First-principles data

Calculations on the Al(CH3)2ClI* + TaI4* → Ta(CH3)I4* + Al(CH3)ClI* step on the (110) surface of Al3Ta with Al termination with rev-vdW-DF2 (remark: this method puts whole depositions too far uphill) yield a reaction energy for separately adsorbed reactants and products of 0.61 eV.
With optB88-vdW//rev-vdW-DF2, we obtain for the decomposition SiCl3F* → SiCl3* + F* over Si-terminated PtSi(011), indexed with b < a < c (remark: not checked against measurements) a reaction energy for separately adsorbed reactants and products of -1.24 eV.